According to HSE06, orthorhombic tridymite (silicon(IV) oxide) (space group C2221) (+2% uniaxial strain along [100]) has an electron effective mass of 0.56 electron masses. When SiO2 (amorphous) is measured, the electron mass is 0.5 m_e (film, tunnelling effective mass, thermally grown thin oxide, Fowler-Nordheim tunnelling).
According to PBEsol, Ag3AuInNi (space group P-6m2) has a calculated band gap of 0.0 eV.
At the PET-OMat-S (machine-learned potential) level, Mo3Ru4Zn (space group R-3m) shows a formation energy of 0.1 eV per atom.
According to PBEsol+DMFT, HfNiSi3 (space group P2/m) has a largest lasting moment of a d shell in the paramagnet of 0.000 μB, a largest instantaneous moment of a d shell of 0.947 μB and a mass enhancement of the quasiparticles of 1.018.